We ran PET-OMat-S (machine-learned potential) on As on the S site in cubic O1 Pa1 S1 (space group #216) (site fraction 1/8) and found that its substitution energy is 1.8 eV.
When In substituting for W (site 1 of 2) in NbW2MoS8 (space group P3m1) (1 in 6) is calculated with PBE+D3(BJ), the substitution energy is 4.6 eV.
When Se on the P site in orthorhombic As2 In3 P1 (space group #25) (site fraction 1/4) is calculated with SCAN (remark: doubtful: it includes the strain energy of another functional's geometry), the substitution energy is 0.0 eV.
When Cl substituting for S (site 3 of 5) in Hf3ZrS5Se3 (space group Pm) (1 in 10) is calculated with PBE+D3(BJ), the substitution energy is -0.1 eV.
We ran LDA on O substituting for N in delta′-NbN (space group P63/mmc) (1 in 18) (remark: doubtful: it includes the strain energy of another functional's geometry) and found that its substitution energy is -0.5 eV.
We ran PBE+D3(BJ) on Sb on the Mo site (site 1 of 3) in trigonal Mo3 S4 Se4 W1 (space group #156) (site fraction 1/9) and found that its substitution energy is 4.7 eV.
When Zn on the B site in rhombohedral Al1 B1 Sb2 (space group #160) (site fraction 1/7) is calculated with PBE, the substitution energy is -1.8 eV.
When Cd substituting for Sb (next to 6 Se) in GeSb2Se2Te2 (space group R3m) (1 in 8) is calculated with LDA (remark: doubtful: it includes the strain energy of another functional's geometry), the substitution energy is -0.4 eV.
We ran PET-OMAD-S (machine-learned potential) on S on the Se site (3-fold site) in Chevrel-phase Mo6TlSe8 (site fraction 1/16) and found that its substitution energy is -0.5 eV.
When Na substituting for Li in LiAgCl2 (space group C2/m) (1 in 8) is calculated with PBE, the substitution energy is 0.0 eV.
We ran SevenNet-l3i5 (machine-learned potential) on Y on the La site (site 2 of 2) in cubic La2O3 (space group #206) (site fraction 1/16) and found that its substitution energy is 0.0 eV.
We ran SevenNet-0 (machine-learned potential) on P on the C site (5-fold site) in rhombohedral Al4C3 (+1.5% biaxial strain in the (0001) plane, 1/12 doping) and found that its substitution energy is -0.1 eV.
When Si on the As site (site 5 of 6) in trigonal Al1 As3 In2 (space group #156) (site fraction 1/24) is calculated with PBE (remark: doubtful: it includes the strain energy of another functional's geometry), the substitution energy is 1.4 eV.
When S substituting for Se (site 1 of 5) in Cd8Se5Te3 (space group Cm) (1 in 10) is calculated with MACE-MPA-0+D3(BJ) (machine-learned potential), the substitution energy is -0.1 eV.
When Sb on the Pb site (next to 13 Li and 1 Pb) in orthorhombic Li7 Pb2 (space group #65) (site fraction 1/8) is calculated with r²SCAN+rVV10, the substitution energy is -1.2 eV.
We ran optB88-vdW on Hg on the Al site in trigonal Al1 Ga1 P2 (space group #156) (site fraction 1/9) (remark: doubtful: it includes the strain energy of another functional's geometry) and found that its substitution energy is 3.0 eV.
We ran PBE+D3(BJ) on Ag substituting for Cu in NaCuO2 (space group C2/m) (1 in 6) (remark: doubtful: it includes the strain energy of another functional's geometry) and found that its substitution energy is 1.4 eV.
We ran r²SCAN+D3(BJ) on substitutional Sb in trigonal Se (space group #152) (site fraction 1/27) (remark: doubtful: it includes the strain energy of another functional's geometry) and found that its substitution energy is 0.2 eV.
We ran SevenNet-l3i5 (machine-learned potential) on Al substituting for Si (next to 4 Si and 4 Ti) in Ti3WSi8 (space group Pm) (1 in 32) and found that its substitution energy is 0.1 eV.
We ran MS2 on Al on the Zn site (site 2 of 2) in rhombohedral Mg1 O3 Zn2 (space group #146) (site fraction 1/8) (remark: doubtful: it includes the strain energy of another functional's geometry) and found that its substitution energy is -2.7 eV.
We ran PBE on F on the O site (site 2 of 4) in orthorhombic Ba2 O9 Sn1 Sr1 Zr2 (space group #65) (site fraction 1/18) and found that its substitution energy is 0.7 eV.
We ran PBE on Zn on the Si site in B20 CoSi (site fraction 1/16) and found that its substitution energy is 1.3 eV.
We ran SevenNet-l3i5+D3(BJ) (machine-learned potential) on Ag substituting for Cd (next to 3 Se and 1 Te) in Cd3Hg3Se2Te4 (space group P3m1) (1 in 9) and found that its substitution energy is 1.0 eV.
We ran PET-MAD-S 1.6 (machine-learned potential) on P on the S site (site 1 of 4) in hexagonal Mo3 S8 Ta1 (space group #187) (site fraction 1/24) (remark: doubtful: it includes the strain energy of another functional's geometry) and found that its substitution energy is 2.0 eV.